Calculated properties

Formula	Symmetry	System	Method	Remark	Result
hydroxylated anatase TiO$_2$(001) surface (4.7 terminal OH/nm²)	-	surface Ti atom (bonded to 5 O, and to F of the adsorbate; 1.3 Å below the adsorbate-free surface's top heavy atom; one of 2 alike) beside reacted F2 (split into 2 × F (on Ti)), at a coverage of 0.78/nm²	r2SCAN ΔSCF on r2SCAN+rVV10 geometries	its lab check passed, but had no case like this; the real surface's full reconstruction is left out; its calibration, in a metal, may not carry over; other products may be lower; less sure for a transition metal in a compound	Ti 2p3/2 core ionization energy (relative to the vacuum level of the surface with no adsorbate, calibrated using one experimental peak) 463.52 eV
MgO	Fm-3m	Nb on Mg's site, charge +2, spin 1/2, about D4h symmetry	PBEsol on HSE06 geometries	-	integrated spin density summed over all Mg sites 0.03 electrons; integrated spin density summed over all Nb sites 0.72 electrons; integrated spin density summed over all O sites 0.26 electrons
CoAl	Pm-3m	under uniaxial tension along [211], all other stress components relaxed	RPBE	-	true stress at 1% tensile strain 2.58 GPa; true stress at 2.5% tensile strain 5.97 GPa; true stress at 5% tensile strain 10.6 GPa; true stress at 7.5% tensile strain 14.2 GPa; true stress at 10% tensile strain 17.1 GPa; true stress at 12.5% tensile strain 19.1 GPa
aqueous oxidation of the Si-Si bond of SiH$_2$(SiH$_3$)-SiH$_3$ (a silicon cluster model) by H$_2$O$_2$ with H$_3$O⁺	-	3 additional explicit water molecules, 1 M preassociated etchant, single-step oxidation	r2SCAN-D4/SMD//B3LYP-D4	this method missed its lab check; another saddle is lower in this method	free energy of activation ΔG$_{act}$ (25 °C, max. rise from reactants or any prior minimum) 95.9 kJ/mol; log10 of the Eyring rate constant per bond (s⁻¹) at 25 °C and 1 M preassociated etchant -4.0
amorphous In-Ga-Zn oxide (In:Ga:Zn = 1:2:1)	-	O atom (bonded to 1 In, 1 Ga and 2 Zn; 2.73 Å from the defect) at an O vacancy with one H 3.9 Å away (charge -1; as H on metal; the missing O was bonded to 1 In, 2 Ga and 1 Zn; the metals nearest to the vacant site are Ga at 1.8 Å, In at 2.0 Å, In at 2.2 Å, Zn at 2.5 Å and In at 3.2 Å)	HSE06 on r2SCAN geometries	such values missed their lab check; a learned potential made the glass; the structure isn't a minimum in HSE06; metals trap two of the electrons, and in HSE06 such forms are almost never as stable as charge +1	oxygen-17 quadrupolar coupling C_Q -2.22 MHz
SiBrI$_2$* → SiBrI* + I* on Si-terminated ZrSi$_2$(021) (c < a < b)	-	-	r2SCAN+rVV10//rev-vdW-DF2	not checked against measurements	energy of reaction with all species adsorbed separately -1.07 eV
Co substituting for Al at the Σ7 (321)[-111] symmetric tilt grain boundary in CsCl-type NiAl	-	one solute atom per 0.92 nm²	RPBE	not checked against measurements	energy change on moving the solute from a substitutional site in bulk NiAl to the most stable segregation site -0.30 eV
bilayer of a-Al$_2$O$_3$ on top of a-In$_3$GaZn$_2$O$_8$	-	O atom (bonded to 1 H at 0.98 Å, 2 In at 2.11 to 2.26 Å and 1 Zn at 2.18 Å; bonded to the added H; 6.2 Å into the amorphous In3GaZn2O8 from the interface) at an O vacancy with added 2 H (charge +4; 6.8 Å into the amorphous In3GaZn2O8 from the interface) in a stack	r2SCAN ΔSCF on HSE06 geometries	atoms' shifts narrowly missed their lab check; one small model of the interface; includes a wider rearrangement of the stack; an unsure alignment; the passivant doesn't stay bonded at the defect; the defect has rebonded away from its first site	O 1s chemical shift from the average binding energy in the bulk-like region of the amorphous In$_3$GaZn$_2$O$_8$ in the absence of the defect 2.30 eV